Calculated properties

| Crystal | Symmetry | Case | Functional | Remark | P 2p core-level shift with respect to P_Si in the +1 charge state [eV] | Initial-state contribution to the P 2p core-level shift relative to substitutional P on the Si site in charge state +1 [eV] | Final-state screening term in ΔE<sub>B</sub>(P 2p) relative to P_Si(q = +1) [eV] |
|---|---|---|---|---|---|---|---|
| 4H-silicon carbide | P6<sub>3</sub>mc | (P<sub>Si</sub>–B<sub>C</sub>) defect complex, 4H polytype, charge 0, on the C site with 4 Si at 1.89 Å and the Si site with 4 C at 1.88 to 1.89 Å, atom: P with 3 C at 1.84 Å and 1 B at 1.85 Å, part of the defect | r²SCAN ΔSCF | such values missed their lab check, which had only other elements | -1.26 | -1.22 | -0.04 |